Calculated properties

Crystal	Case	Method	Remark	Migration barrier of the pair of substitutional S and a vacancy on Ir sites (along [-101]) [eV]	Migration barrier of the pair of substitutional S and a vacancy on Ir sites (along [1-21]) [eV]	Migration barrier of the S interstitial or interstitialcy (along [-101]) [eV]	Migration barrier of the S interstitial or interstitialcy (along [1-21]) [eV]
S diffusion along the Ir(111)/Al-terminated α-Al₂O₃(0001) coincidence interface	3:1 surface unit cells, twist angle 30°, in-plane strain in Al₂O₃ of -1.1% and -1.1%	RPBE	the same calculation in r2SCAN missed its lab check; an idealized interface; the cell's two interfaces act on each other across the thin layer	1.85	1.85	1.13	1.13